Computed values

GGA-PBEsol gives Hf2Nb2CN3 [P2/m, No. 10] (remark: without LO-TO splitting) a highest Γ-point phonon frequency of 736 cm-1.

r2SCAN meta-GGA predicts that V2Co2Zn [P4/mbm, No. 127] (remark: without LO-TO splitting) has a highest Γ-point phonon frequency of 331 cm-1.